DFT results

Crystal	Case	Theory	Remark	Thickness coupling coefficient kt² [%]
wurtzite AlN with Be on 6.25% of the cation sites and compensating vacancies on 2.08% of the N sites	stress-free, one quasi-random Al45Be3N47 cell	DFT-PBEsol	the same calculation in r2SCAN+rVV10 missed its lab check	8.2
beryllium-doped wurtzite ZnO (33.3% of cation sites)	stress-free, one quasi-random Zn32Be16O48 cell	r2SCAN+rVV10	not checked against measurements	4.6